With PBEsol on HSE06 geometries, we obtain for a Cr$_{Si}$ center in zincblende SiGe (an ordered alloy, charge 0, spin 1, about Td symmetry, nucleus: Ge with 3 Si at 2.39 Å and 1 Cr at 2.48 Å, 2.48 Å from the atom with the most spin, mean of 4 alike) (remark: may be spin-contaminated; the isotropic part lacks core polarization) an isotropic ⁷³Ge hyperfine constant of 23.0 MHz and a b(⁷³Ge) (hyperfine tensor with A∥ = a + 2b) of 2.75 MHz.
Calculations on the gas-phase abstraction Al(CH3CH(CH3)O)(CH3)2 + O → Al(CH3CH(CH3)O)(CH2)(CH3) + OH with r2SCAN-D4//ωB97X-D3(BJ) (remark: the same calculation in ωB97M-V missed its lab check on activation energies; the saddle lies below the separated products) yield a ΔH‡(298 K) relative to separated reactants on the triplet surface of -153.6 kJ/mol.
With PBEsol on HSE06 geometries, we obtain for a nearest-neighbor Y$_{Hf}$–La$_{Hf}$ pair in monoclinic hafnium oxide (charge -1, spin 1/2, about C1 symmetry, nucleus: Hf with 7 O at 2.01 to 2.33 Å, 2.06 Å from the atom with the most spin) (remark: this charge is never the stable one) a spin-up minus spin-down electron count in the atom's Voronoi cell of -0.010 electrons.
Calculations on a nearest-neighbor V$_{O}$–Zr$_{Y}$ pair in cubic yttrium oxide (charge 0, spin 1/2, on the Y site with 6 O at a mean 2.28 Å, about C1 symmetry, nucleus: Y with 5 O at 2.23 to 2.32 Å, 4.3 Å from the atom with the most spin) with DD-PBE0 on HSE06 geometries yield a spin-up minus spin-down electron count in the atom's Voronoi cell of 0.082 electrons.
With harmonic transition-state theory on rev-vdW-DF2, we obtain for CH$_3$OH* → CH$_2$OH* + H* on Cp-precovered Mo(321) (2.4 Cp/nm²) (1.67 nm² cell) (remark: this method missed its lab check on clean surfaces' barriers; the layer has a lower arrangement that the search missed; any barrier to entering the layer is left out) a log10 of the probability of reaction per impinging gas molecule at 300 °C, provided the layer does not block it of -4.5.
With r2SCAN+rVV10, we obtain for a ferroelectric Pca2_1 Hf$_{0.5}$Zr$_{0.5}$O$_2$(001) film sandwiched between Pd(110) electrodes under short-circuit conditions (8 cation planes thick, ordered alloy, fcc Pd strained to fit the film, abrupt single-domain model, polarization counted from cubic fluorite, at the interface that the polarization points toward) (remark: not checked against measurements; an electrode reconstructed) a Hf(film)–Pd(electrode) contacts per unit interface area of 11.4 per nm², a closest Hf(film)···Pd(electrode) contact of 2.60 angstrom and an average length of interfacial contacts between Hf atoms of the film and Pd atoms of the electrode of 3.00 angstrom.
With HISS, we obtain for a Ti$_{Al}$ center in wurtzite aluminum nitride (net spin 0 μB at charge +1 and 1 μB at charge 0) (remark: such values missed their lab check) an emission FWHM at 0 K for electron capture in charge state +1 of 0.68 eV and a photoluminescence linewidth at 0 K for recombination of a valence-band hole with the defect in charge state 0 of 0.66 eV.
Calculations on P21/c Hf$_{0.5}$Zr$_{0.5}$O$_2$ with 6.25% of the cations replaced by Ba, charge-balanced by O vacancies at 3.12% site concentration (clamped to the polar phase's (001) plane at +2% biaxial strain, in its own lowest orientation, one quasi-random Hf15Zr15Ba2O62 cell) with LDA (remark: not checked against measurements) yield a total energy relative to the ferroelectric orthorhombic (Pca2_1) film of -29.7 meV per formula unit.
With HSE06, we obtain for SiO$_2$/GaN(1$\bar{1}$00) interface with a nearby nitrogen vacancy (1.7 Å into the GaN from interface 1, at a site bonded to 4 Ga) (remark: one site in one model; the defect moves or rebonds away from this site; its rebonding leaves an atom further out short of a bond; this method missed its lab check) an a$_{iso}$ (69Ga, atom with the most spin, q = +2) of 1108.1 MHz.
Calculations on oxygen vacancy, low-density amorphous InGaZnO$_4$, 4.75 g/cc (168-atom sample no. 8) with HSE06 (remark: a learned potential made the glass; not checked against measurements; corrected for the glass's own relaxation; a lower path may be missing) yield a long-range migration enthalpy E$_m$ from the ground-state site, q = +2 of 1.37 eV.
With optB88-vdW//rev-vdW-DF2, we obtain for the decomposition of surface-bound Si$_3$H$_8$ to surface-bound SiH$_3$SiHSiH$_3$ and H on Si-terminated IrSi(011) (b < a < c) bearing an Cl precoverage of 8.9 per nm² (1.57 nm² cell) (remark: the same calculation in rev-vdW-DF2 missed its lab check on clean surfaces' barriers; it binds differently on the clean surface; the clean surface's value is doubtful) a transition-state energy relative to that on the clean surface, both referenced to the gas phase of 0.86 eV.
With DLPNO-CCSD(T)/CBS//B3LYP-D4 plus ωB97M-V/SMD solvation, we obtain for the formation of HCl and Si(OH)$_3$(SiH$_3$) from HOCl and SiH(OH)$_2$(SiH$_3$) in aqueous solution (undissociated molecules at 1 mol/L in pure water, no explicit solvent) (remark: checked against only a few measurements) a free-energy change ΔG from reactants to products at 25 °C of -369.4 kJ/mol.